At the r2SCAN level, Rh substituting for Si (4-fold site) in BaSi4O9 (P-6c2) (1 in 8) shows a substitution energy of 8.6 eV.
At the PBEsol level, a Cl atom occupying a Se lattice site (ClSe) in a sheet of Ta2PtS4Se2 (sublattice concentration 1/10) shows a substitution energy of -0.3 eV.
According to SevenNet-l3i5 (machine-learned potential), an Al atom occupying a Ge lattice site (AlGe) in Y5Ge3 (P6_3/mcm) (sublattice concentration 1/12) has a substitution energy of 1.3 eV.
According to r2SCAN, Pb substituting for Ir in B2 IrAl (Pm-3m) (1 in 16) (remark: doubtful) has a substitution energy of 6.2 eV.